1. trisilylamine adsorbed on hydroxylated α-Al2O3(0001), with 15.3 bridging OH per nm², coverage 0.73 per nm², intact: r2SCAN+rVV10 (remark: not checked against measurements) adsorption energy (negative if bound) -0.58 eV
2. MeSH adsorbed on TiN(111), with a full layer of O in the places of the next N, coverage 1.08 per nm², intact: vdW-DF2 (remark: not checked against measurements; the slab relaxes otherwise than in r2SCAN+rVV10; an idealized termination) adsorption energy (negative if bound) -0.80 eV
3. Cu(hfac)(cod) adsorbed on Al-terminated θ-CuAl2(001), cod: 1,5-cyclooctadiene, hfac: hexafluoroacetylacetonate: optB88-vdW//rev-vdW-DF2 (remark: the same calculation in rev-vdW-DF2 missed its lab check; a bond is so stretched that an adsorbate may be little more than its pieces; some starts fell apart, so it may be short-lived) adsorption energy (negative if bound) -3.44 eV, formation energy (against Cu(s), CH4(g), H2O(g), HF(g) and H2(g)) 14.12 eV
4. BuSH adsorbed on bare Ir(111), coverage 0.98 per nm², intact: rev-vdW-DF2 (remark: the same calculation in r2SCAN+rVV10 missed its lab check) adsorption energy (negative if bound) -1.69 eV
5. CO adsorbed on fluorinated anatase TiO2(101), with 5.2 terminal F and 5.2 bridging F per nm², coverage 0.86 per nm², intact: rev-vdW-DF2//r2SCAN+rVV10 (remark: not checked against measurements) adsorption energy (negative if bound) -0.11 eV
6. HNMe2 adsorbed on Si(111), with one Cl on each top Si atom, coverage 0.87 per nm², intact: ωB97M-V//r2SCAN+rVV10 (remark: not checked against measurements) adsorption energy (negative if bound) -0.28 eV
7. Hf(OEt)4 adsorbed on amorphous SiO2 with 4.1 OH per nm², coverage 0.34 per nm², intact: RPBE-D3//r2SCAN+rVV10 (remark: the same calculation in r2SCAN+rVV10 missed its lab check; one small patch, and a learned potential made the glass; counts from the monomer, though the vapour can be largely dimers; the surface is metastable, as it has a lower form; at best metastable, as a reacted form is lower in r2SCAN+rVV10) adsorption energy (negative if bound) -1.31 eV
8. SiCl4/amorphous HfO2 adsorption system with a bare substrate, coverage 0.84 per nm², intact: HSE06-D3//r2SCAN+rVV10 (remark: not checked against measurements; one small patch, and a learned potential made the glass; at best metastable, as a reacted form is lower in r2SCAN+rVV10) adsorption energy (negative if bound) -1.74 eV
9. SiBr2 on Si-terminated hexagonal MoSi2(10-11): optB88-vdW//rev-vdW-DF2 (remark: the same calculation in rev-vdW-DF2 missed its lab check; some starts fell apart, so it may be short-lived) adsorption energy (negative if bound) -2.43 eV, formation energy (against HBr(g), SiH4(g) and H2(g)) -2.70 eV
10. SiH2Cl2 adsorbate on the Co/Si-terminated CoSi(100) facet: optB88-vdW//rev-vdW-DF2 (remark: the same calculation in rev-vdW-DF2 missed its lab check; some starts fell apart, so it may be short-lived) adsorption energy (negative if bound) -1.60 eV, formation energy (against HCl(g), SiH4(g) and H2(g)) -3.25 eV
11. hexafluoroacetylacetone (enol) adsorbed on Si0.5Ge0.5(100)-(2×1), with one H on each dimer atom, coverage 0.82 per nm², intact: HSE06-D3//r2SCAN+rVV10 (remark: not checked against measurements; one random arrangement of the alloy; at best metastable, as a reacted form is lower in r2SCAN+rVV10) adsorption energy (negative if bound) -0.39 eV
12. AlHMe2 adsorbed on bare Ge(100), with buckled dimers (p(2×2)), coverage 0.78 per nm², intact: r2SCAN+rVV10 (remark: this method missed its lab check; counts from the monomer, though the vapour can be largely dimers; at best metastable, as a reacted form is lower in r2SCAN+rVV10) adsorption energy (negative if bound) -1.04 eV
13. SiH3Cl surface species on a Mo3Si(110) slab with silicon termination: r2SCAN+rVV10//rev-vdW-DF2 (remark: the same calculation in rev-vdW-DF2 missed its lab check) adsorption energy (negative if bound) -1.69 eV, formation energy (against SiH4(g), HCl(g) and H2(g)) -2.48 eV
14. CoCp2 adsorbed on a free monolayer of h-BN, coverage 0.74 per nm², intact: HSE06-D3//r2SCAN+rVV10 (remark: not checked against measurements) adsorption energy (negative if bound) -0.45 eV
15. AlH(N(CH3)2)2* on Al/Rh-terminated RhAl(110): rev-vdW-DF2 (remark: this method missed its lab check) adsorption energy (negative if bound) -3.35 eV, formation energy (against Al(s), CH4(g), NH3(g) and H2(g)) 0.30 eV
16. N2H4 adsorbed on Rh(111) precovered with 1.3 acac per nm², 1.57 nm² cell, acac: acetylacetonate: RPBE//rev-vdW-DF2 (remark: the same calculation in rev-vdW-DF2 missed its lab check on clean surfaces) adsorption energy (negative if bound) -0.76 eV
17. Si2H6(ads) on IrSi(011) (b < a < c setting) with outermost Si layer: optB88-vdW//rev-vdW-DF2 (remark: the same calculation in rev-vdW-DF2 missed its lab check; some starts fell apart, so it may be short-lived) adsorption energy (negative if bound) -0.47 eV, formation energy (against SiH4(g) and H2(g)) -0.34 eV
18. CH4(ads) on RuAl(100) (Al-term., 7.4 CH3/nm² preadsorbed), 1.07 nm² cell: rev-vdW-DF2 (remark: this method missed its lab check on clean surfaces) adsorption energy (negative if bound) -0.12 eV, change in adsorption energy from the clean surface (positive if weaker) 0.00 eV
19. Al(N(CH3)2)3 on the Al termination of Al3Ti(110): r2SCAN+rVV10//rev-vdW-DF2 (remark: the same calculation in rev-vdW-DF2 missed its lab check) adsorption energy (negative if bound) -2.85 eV, formation energy (against Al(s), CH4(g), NH3(g) and H2(g)) 2.87 eV
20. RhF4 on Si-terminated MnP-type RhSi(011), axes b < a < c: r2SCAN+rVV10//rev-vdW-DF2 (remark: the same calculation in rev-vdW-DF2 missed its lab check) adsorption energy (negative if bound) -6.35 eV, formation energy (against Rh(s), HF(g) and H2(g)) -1.48 eV
21. SiMe3(NEt2) adsorbed on hydroxylated monoclinic ZrO2(-111), with 4.5 bridging OH per nm², coverage 0.75 per nm², intact: r2SCAN+rVV10 (remark: not checked against measurements) adsorption energy (negative if bound) -0.92 eV
22. N2* on Pt(111): optB88-vdW//rev-vdW-DF2 (remark: the same calculation in rev-vdW-DF2 missed its lab check) adsorption energy (negative if bound) -0.28 eV, formation energy (against NH3(g) and H2(g)) 1.27 eV
23. SiMe2Cl2 adsorbed on bare C54-TiSi2(001), coverage 0.64 per nm², intact: rev-vdW-DF2 (remark: not checked against measurements; the thin slab distorts; the surface is metastable, as it has a lower form; at best metastable, as a reacted form is lower in r2SCAN+rVV10) adsorption energy (negative if bound) -0.86 eV
24. CoCp(CO)2 adsorbed on β-Si3N4(0001) with 6.0 NH2 and 6.0 NH per nm², coverage 0.67 per nm², intact: r2SCAN+rVV10 (remark: not checked against measurements) adsorption energy (negative if bound) -0.57 eV
25. AlCl* on Mo(321): rev-vdW-DF2 (remark: this method missed its lab check) adsorption energy (negative if bound) -3.62 eV, formation energy (against Al(s), HCl(g) and H2(g)) -3.23 eV
26. chd adsorbed on Ru(0001) precovered with 1.9 (EtCp) per nm², 1.59 nm² cell, chd: 1,3-cyclohexadiene: rev-vdW-DF2 (remark: this method missed its lab check on clean surfaces) adsorption energy (negative if bound) -2.12 eV
27. adsorbed WCl5 on the distorted bare c-TaN(100) surface, coverage 0.65 per nm², intact: rev-vdW-DF2 (remark: the same calculation in r2SCAN+rVV10 missed its lab check; the thin slab distorts; the surface is metastable, as it has a lower form) adsorption energy (negative if bound) -6.53 eV
28. MoF6 on free-standing monolayer MoS2 with 1/16 of the top-layer S atoms removed, coverage 0.72 per nm², intact: RPBE-D3//r2SCAN+rVV10 (remark: not checked against measurements; the gap nearly closes, so it's sensitive to the cell and method) adsorption energy (negative if bound) -0.44 eV
29. Al(CH3)2Cl adsorbed on Al/Co-terminated CoAl(110) precovered with 1.9 (EtCp) per nm², 1.6 nm² cell: rev-vdW-DF2 (remark: this method missed its lab check on clean surfaces; the program warned about an electronic state; it may split as it lands) adsorption energy (negative if bound) -1.59 eV
30. AlCl3 adsorbed on graphite(0001), coverage 0.77 per nm², intact: RPA@PBEsol//r2SCAN+rVV10 (remark: not checked against measurements; counts from the monomer, though the vapour can be largely dimers) adsorption energy (negative if bound) -0.46 eV
31. H2O2* on Cu(111): RPBE//rev-vdW-DF2 (remark: the same calculation in rev-vdW-DF2 missed its lab check) adsorption energy (negative if bound) 0.07 eV, formation energy (against H2O(g) and H2(g)) 3.56 eV
32. Si2Cl6/amorphous InGaZnO4 adsorption system with a bare substrate, coverage 0.86 per nm², intact: HSE06-D3//r2SCAN+rVV10 (remark: not checked against measurements; one small patch, and a learned potential made the glass; at best metastable, as a reacted form is lower in r2SCAN+rVV10) adsorption energy (negative if bound) -2.12 eV